First-principles data

When a neutral Y vacancy (site 2 of 3) in Y5CS5 (P-1) (33-atom cell) is calculated with HSE, the density of states within about 0.4 eV of the Fermi level is 0.002 states/eV per atom.

When As_{S} (site 3 of 4) in monoclinic NbWS2Se2 (Cm, #8) (sublattice concentration 1/8) is calculated with HSE06+D3(BJ) (remark: doubtful: the cell isn't fully relaxed), the density of states within about 0.4 eV of the Fermi level is 0.294 states/eV per atom.

We ran r2SCAN+rVV10 on tetragonal YSc2Pt9 (P4/mmm, #123) and found that its density of states within about 0.4 eV of the Fermi level is 0.612 states/eV per atom.

We ran GGA-PBEsol on neutral Cu_{Pt} (next to 4 Cu and 8 Pt) in tetragonal ZrPt6Cu (P4/mmm, #123) (periodic cell with 32 atoms) and found that its density of states within about 0.4 eV of the Fermi level is 0.758 states/eV per atom.

When Ga_{V} in tetragonal WV2O6 (P42/mnm, #136) (sublattice concentration 1/8) is calculated with r2SCAN+rVV10, the density of states within about 0.4 eV of the Fermi level is 0.297 states/eV per atom, the spin polarisation near the Fermi level is 98.13 %, the net spin moment of the cell is 14 μB and the largest spin moment on one atom is 1.571 μB.

When P_{Se} in cubic CuTeSe (P213, #198) (25% P doping) is calculated with GGA-PBEsol, the density of states within about 0.4 eV of the Fermi level is 0.617 states/eV per atom.

When Si_{Ge} (site 2 of 3) in monoclinic scandium digermanide (ScGe2) (C2/c, #15) (sublattice concentration 1/32) is calculated with HSE, the density of states within about 0.4 eV of the Fermi level is 0.321 states/eV per atom.

When Cu substituting for Au (6-fold site) in Au7ZnIn2Sb2 (Fmmm) (1 in 14) is calculated with vdW-DF2, the density of states within about 0.4 eV of the Fermi level is 0.376 states/eV per atom.

We ran r²SCAN on trigonal Mg2Tl (P31m, #157) and found that its density of states within about 0.4 eV of the Fermi level is 0.334 states/eV per atom.

When Cu_{Zn} in hexagonal YZnGa (P63mc, #186) (sublattice concentration 1/8) is calculated with HSE, the density of states within about 0.4 eV of the Fermi level is 0.234 states/eV per atom.

We ran r²SCAN on Cd_{Al} in trigonal InAl2 (P-3m1, #164) (sublattice concentration 1/18) and found that its density of states within about 0.4 eV of the Fermi level is 0.384 states/eV per atom.

We ran optB86b-vdW on Ge substituting for Ni in L12 Ni3Fe (Pm-3m) (1 in 24) and found that its density of states within about 0.4 eV of the Fermi level is 1.004 states/eV per atom, its spin polarisation near the Fermi level is -63.47 % and its largest spin moment on one atom is 2.872 μB.

We ran r²SCAN on neutral O_{i} in cubic MgY3N (Pm-3m, #221) (periodic cell with 40 atoms) and found that its density of states within about 0.4 eV of the Fermi level is 0.711 states/eV per atom.

We ran r²SCAN on Ga_{Si} in orthorhombic Fe5Al2Si (Fmmm, #69) (sublattice concentration 1/4) (remark: doubtful: it relaxed to a cell whose proportions differ from the given one's by over 8%) and found that its density of states within about 0.4 eV of the Fermi level is 0.631 states/eV per atom, its spin polarisation near the Fermi level is 2.49 %, its net spin moment of the cell is 0.491 μB and its largest spin moment on one atom is 2.688 μB.

We ran HSE on neutral v_{Zr} in tetragonal Zr2RhNiCu2In2 (P-4m2, #115) (periodic cell with 32 atoms) and found that its density of states within about 0.4 eV of the Fermi level is 0.474 states/eV per atom.

We ran vdW-DF-C09 on Te substituting for Se (site 1 of 3) in MgZr4Se8 (C2/m) (1 in 16) and found that its density of states within about 0.4 eV of the Fermi level is 0.418 states/eV per atom.